Computed values

B2GP-PLYP-D3(BJ)//ωB97X-D3(BJ) run on gas-phase dissociative electron attachment e⁻ + MgH(OMe) → MgH⁻ + OCH3 (remark: not checked against measurements) finished: thermodynamic threshold (T = 0 K) = 3.47 eV
CCSD(T)//ωB97X-D3(BJ) run on gas-phase dissociative electron attachment e⁻ + Si(vinyl)F2 → Si(vinyl)F⁻ + F (remark: not checked against measurements) finished: thermodynamic threshold (T = 0 K) = 4.33 eV